tetragonal Mg3MnO4 (space group I4/mmm, No. 139) was studied in SevenNet-0 (machine-learned potential) (remark: not the ground state; without LO-TO splitting), where its highest zone-center phonon equals 419 cm-1.
The (110) surface plane of cubic HfIr2Zn (space group Fm-3m, No. 225) (8.8-Å-thick slab) was studied in DFT-HSE06, where its work function equals 4.53 eV.
Within DFT-r2SCAN, rhombohedral In2MnMoO6 (space group R3, No. 146) is found to have a volume of 12.1 Å³/atom.
A neutral Si vacancy in LaCu6Si2 (space group P4/mmm) (36-atom cell, from the pure elements) was studied in DFT-PBEsol, where its formation energy equals 2.32 eV.
The point defect C_B in tetragonal BaAg2BSe4 (space group I-42m, No. 121) (1 in every 4 substituted) was studied in rev-vdW-DF2, where its density of states within about 0.4 eV of the Fermi level equals 0.317 states/eV per atom.
Within DFT-r2SCAN, HfVSn2O8 (space group Immm) is found to have a formation energy of -2.49 eV/atom.
The neutral point defect V_Al (next to 4 P) in orthorhombic Al4P3As (space group Pmm2, No. 25) (supercell of 32 atoms) was studied in DD-r2SCANH, where its calculated gap between filled and empty levels equals 0.945 eV, its net spin moment of the cell equals 3 μB and its largest spin moment on one atom equals 0.413 μB.
Within r2SCAN+rVV10, the (010) surface plane of monoclinic GaAlBAs3 (space group Cm, No. 8) (9.4-Å-thick slab) is found to have an ionization potential of 5.31 eV.
Within DFT-r2SCAN, the point defect Cd_Ga in hexagonal SrPtGa (space group P6_3/mmc, No. 194) (1 in every 8 substituted) is found to have a density of states within about 0.4 eV of the Fermi level of 0.529 states/eV per atom.
Se substituting for Cl (4-fold site) in MgH2OCl2 (space group Pnma) (12.5% Se) was studied in DFT-r2SCAN (remark: doubtful: the moment doesn't fit the electron count, so bands are partly filled on this k-mesh), where its net spin moment of the cell equals 0.668 μB and its largest spin moment on one atom equals 0.378 μB.
Within MACE-MPA-0 (machine-learned potential), NiCuSn2 (space group P-3m1) is found to have a volume of 18.4 Å³/atom.
Within DFT-HSE06, the point defect Pb_Sn in tetragonal Li2HgSnTe4 (space group I-42m, No. 121) (1 in every 4 substituted) is found to have a calculated widest gap near the Fermi level of 0.876 eV and a calculated gap between filled and empty levels of 0.876 eV.
A neutral Sn-on-Se antisite (site 1 of 2) in Sn5GeSe6 (space group C2/m) (36-atom cell) was studied in DFT-PBEsol (remark: doubtful: the moment doesn't fit the electron count, so bands are partly filled on this k-mesh), where its net spin moment of the cell equals 0.607 μB and its largest spin moment on one atom equals 0.064 μB.
Within TM, the (110) surface plane of cubic SrAgBi (space group F-43m, No. 216) (5.0-Å-thick slab) is found to have an ionization potential of 3.38 eV.
Within HISS, the (100) surface plane of orthorhombic Mg2HgZn2Te5 (space group Imm2, No. 44) (6.7-Å-thick slab) (remark: doubtful: it includes the strain energy of another functional's geometry) is found to have a surface energy of 0.32 J/m2.
tetragonal V3Mn2Fe (space group P4/mmm, No. 123) was studied in DFT-PBEsol, where its formation energy equals -0.28 eV/atom.
Within DFT (LDA), monoclinic Cu2Al2S3Te (space group C2, No. 5) is found to have a formation energy of -0.74 eV/atom.
Within MACE-MPA-0 (machine-learned potential), Pb5CdSe6 (space group C2/m) is found to have a formation energy of -0.55 eV/atom.
The point defect Si_Ga in monoclinic In2GaAs3 (space group P2_1, No. 4) (1 in every 4 substituted) was studied in DFT-HSE06, where its calculated widest gap near the Fermi level equals 0.432 eV and its calculated gap between filled and empty levels equals 0.000 eV.
Within SOGGA, a neutral P-on-As antisite (site 2 of 3) in In4Al2P3As3 (space group R3) (24-atom cell, from the pure elements) is found to have a formation energy of -0.13 eV.
Within N12, orthorhombic HfTa2Co4Ge2Si2 (space group Immm, No. 71) (remark: doubtful: it includes the strain energy of another functional's geometry) is found to have a formation energy of -0.77 eV/atom.
Within DFT-HSE06, the (010) surface plane of orthorhombic Fe5PtPdNi3 (space group Amm2, No. 38) (3.6-Å-thick slab) (remark: doubtful) is found to have a spin polarisation near the Fermi level of -31.25 %.
The point defect Te_As (site 2 of 3) in rhombohedral Ga4Al2PAs5 (space group R3, No. 146) (1 in every 20 substituted) was studied in SevenNet-l3i5 (machine-learned potential), where its substitution energy equals 0.06 eV.
Within SOGGA, Pd substituting for In in zinc-blende InSb (space group F-43m) (1 in 16) (remark: doubtful) is found to have a net spin moment of the cell of 0.006 μB and a largest spin moment on one atom of 0.000 μB.
Within r2SCAN+SOC, cubic Rh7Sn (space group Fm-3m, No. 225) is found to have a density of states within about 0.4 eV of the Fermi level of 1.046 states/eV per atom.
The (11-20) surface plane of hexagonal ZrAuGa (space group P-6m2, No. 187) (6.5-Å-thick slab) was studied in DFT-PBEsol, where its calculated band gap equals 0.00 eV.
Within DFT-HSE06, the (001) surface of Sr3SeTe2 (space group Immm) (13.8 Å film) is found to have a mean distance to the nearest neighbour of 3.187 Å, a distance between the film's outermost nuclei of 11.81 Å and a shortest distance between two atoms of 3.042 Å.
Within DFT-r2SCAN, monoclinic Ni2AgSn4 (space group C2/m, No. 12) is found to have a density of states within about 0.4 eV of the Fermi level of 0.349 states/eV per atom.
The neutral point defect Sc_Sb in tetragonal SrScSb (space group P4/nmm, No. 129) (supercell of 24 atoms) was studied in DFT-HSE06, where its density of states within about 0.4 eV of the Fermi level equals 0.783 states/eV per atom.
The (100) surface of RhCo (space group I41/amd) (5.4 Å film) was studied in DFT-PBEsol, where its surface energy equals 2.85 J/m2.
Within mTASK, the (110) surface plane of monoclinic Sc2Zr2O7 (space group C2/m, No. 12) (10.6-Å-thick slab) is found to have an electron affinity of 1.23 eV.
monoclinic BaTiAs2O8 (space group C2/m, No. 12) was studied in DFT-HSE06, where its lattice constant a equals 8.473 Å, its lattice constant b equals 5.430 Å and its lattice constant c equals 7.847 Å.